SnSSe, 2D sheet, in-plane εxx = εyy = +1% by PBEsol => energy relative to the unstrained cell 2.009 meV/atom, mean in-plane stress, positive in tension 0.821 N/m
Sn2PtS3Se3 [Cm], +1.6% biaxial strain in the (001) plane by rVV10 => energy relative to the unstrained cell 4.480 meV/atom, mean in-plane stress, positive in tension 1.853 GPa
lanthanum disilicate [Fd3̄m], [001] axis strained uniaxially by -2.4% by PBE => energy relative to the unstrained cell 4.483 meV/atom, uniaxial stress, positive in tension -5.121 GPa
LiFe₆Ge₄ [R3̄m], under biaxial strain of +1.5% in the (0001) plane by PBEsol (remark: doubtful) => energy relative to the unstrained cell 6.109 meV/atom
InAu₇O₄ [C2/m], under biaxial strain of +2% in the (100) plane by PBE => energy relative to the unstrained cell 1.003 meV/atom, mean in-plane stress, positive in tension 0.455 GPa
Sn₂S₃Se [P3m1], +3% biaxial strain in (112̄0), no Poisson relaxation by PET-OMat-S+D3(BJ) (machine-learned potential) => energy relative to the unstrained cell 10.02 meV/atom, mean in-plane stress, positive in tension 2.162 GPa
strontium digallide [P6/mmm], [11̄00] axis strained uniaxially by +0.8% by PET-OMAD-S (machine-learned potential) => energy relative to the unstrained cell 0.417 meV/atom, uniaxial stress, positive in tension 0.652 GPa
Hf₄SSe₇ [P3m1], under biaxial strain of +2% in the (0001) plane by LDA => energy relative to the unstrained cell 7.647 meV/atom, mean in-plane stress, positive in tension 2.806 GPa
alpha-silicon nitride, under biaxial strain of -1.6% in the (0001) plane by GFN1-xTB (tight binding) => energy relative to the unstrained cell 6.470 meV/atom, mean in-plane stress, positive in tension -5.702 GPa
NiSnNb₂O₈ [C2/m], under biaxial strain of -1% in the (001) plane by PET-OMat-S (machine-learned potential) => energy relative to the unstrained cell 1.691 meV/atom, mean in-plane stress, positive in tension -1.852 GPa
β-V2N [P-31m], -0.5% uniaxial strain along [11-20] by GFN1-xTB (tight binding) => energy relative to the unstrained cell 0.067 meV/atom, uniaxial stress, positive in tension -0.867 GPa
Pb₂MgS₂Se [P3̄m1], under biaxial strain of +2% in the (0001) plane by r²SCAN+rVV10 => energy relative to the unstrained cell 5.367 meV/atom, mean in-plane stress, positive in tension 1.792 GPa
TiWAl₂ [Pmmm], under +6.75% shear between [001] and [010] by EAM (force field) => energy relative to the unstrained cell 8.463 meV/atom, shear stress 2.296 GPa
SnGe₃O₈ [C2/m], +1% biaxial strain in (001), no Poisson relaxation by SevenNet-0 (machine-learned potential) => energy relative to the unstrained cell 2.998 meV/atom, mean in-plane stress, positive in tension 4.523 GPa
Ni₂GeSi [P2₁/m], +2% biaxial strain in (001), no Poisson relaxation by SevenNet-0 (machine-learned potential) => energy relative to the unstrained cell 10.45 meV/atom, mean in-plane stress, positive in tension 6.170 GPa
lead metagermanate [Cm], [100] axis strained uniaxially by +2% by LDA => energy relative to the unstrained cell 0.331 meV/atom, uniaxial stress, positive in tension 0.827 GPa
cadmium(II) sulfide [P6₃mc], under biaxial strain of +0.5% in the (101̄0) plane by Stillinger-Weber (force field) => energy relative to the unstrained cell 0.508 meV/atom, mean in-plane stress, positive in tension 0.654 GPa
NaInSe₂ [R3̄m], [11̄00] axis strained uniaxially by +1.2% by revPBE+D3(BJ) => energy relative to the unstrained cell 0.809 meV/atom, uniaxial stress, positive in tension 0.922 GPa
body-centered tetragonal zinc(II) oxide, [100] axis strained uniaxially by -1.5% by PET-OMat-S (machine-learned potential) => energy relative to the unstrained cell 0.659 meV/atom, uniaxial stress, positive in tension -1.039 GPa
Pb₂SiGe₃ [Cm], [001] axis strained uniaxially by +2.4% by PET-OMat-S (machine-learned potential) => energy relative to the unstrained cell 2.388 meV/atom, uniaxial stress, positive in tension 1.101 GPa
rutile TiO2 [P42/mnm], +1.5% uniaxial strain along [110] by MACE-MPA-0 (machine-learned potential) => energy relative to the unstrained cell 2.663 meV/atom, uniaxial stress, positive in tension 5.237 GPa
Ta2Nb4C3 [P-3m1], +1.5% uniaxial strain along [1-100] by SevenNet-l3i5 (machine-learned potential) => energy relative to the unstrained cell 2.343 meV/atom, uniaxial stress, positive in tension 3.537 GPa
scandium aluminate [R3c], [0001] axis strained uniaxially by -3.6% by RPBE => energy relative to the unstrained cell 8.890 meV/atom, uniaxial stress, positive in tension -7.706 GPa
Ga7AlSb8 [Pmm2], -2.4% biaxial strain in the (001) plane by PBEsol => energy relative to the unstrained cell 9.419 meV/atom, mean in-plane stress, positive in tension -2.211 GPa